We ran HSEsol on tetragonal Ag3Zn8GaAl4Te16 [P-4m2] and found that its density is 5.38 g/cm³ and its energy above competing phases is 59 meV/atom.

When Mg2CdZn2S5 [Pmm2] is calculated with r2SCAN, the formation energy is -1.20 eV/atom.

We ran a hydrogen-like model (on r2SCAN's band mass) on P at the Si position (PSi) in tetragonal ordered Sn0.25Ge0.25Si0.5 [I-42d] (remark: a hydrogen-like estimate) and found that its defect's deepest level by HSE06, from the nearer band edge is 0.02 eV and its P's donor level below the conduction-band bottom, by HSE06 is 0.02 eV.

When triclinic Ba32Ga12O [P1] is calculated with r2SCAN+rVV10, the largest atomic moment is 0.31 μB, the magnetisation is 0.01 T, the size of the spin polarisation at Fermi level is 68 % and the lead of parallel spins over the best other order is 14 meV per magnetic atom.

When tetragonal AgAlSnS4 [I-4] is calculated with HSE06, the computed least direct gap is 2.92 eV, the density is 3.72 g/cm³ and the energy above competing phases is 25 meV/atom.

We ran r2SCAN on the (100) face of cubic antiperovskite Ni3GaN (remark: on the NiGa side of (100), C nearest to Ni, O to Ga) and found that its barrier to splitting gaseous CO2 in r2SCAN is 0.40 eV.

We ran HSE06+D3 on tetragonal Al2SiTe [I-42d] and found that its volume is 25.3 Å³/atom.

We ran r2SCAN+rVV10 on Mg3CH3Br5 [P31m] and found that its computed band gap is 5.07 eV.